First-principles data

- Mg2RhSi(0001) surface (P6_3/mmc): r²SCAN specific surface energy 0.83 J m-2
- TcIn (I4/mmm): anisotropic Eliashberg theory in r2SCAN anisotropic Eliashberg T_c (r2SCAN, with any spin-orbit correction) 0.0 K